When ZrAuIn (space group P63mc, hexagonal) is calculated with r²SCAN (remark: without LO-TO splitting), the highest Γ-point phonon frequency is 184 cm-1.

We ran r²SCAN on TaFeNiGa (space group I-4m2, tetragonal) and found that its N(E) within ~0.4 eV of E_F is 0.326 states/eV per atom, its spin polarization around the Fermi energy is 28.49 % and its maximum atom-resolved spin moment is 1.523 μ_B.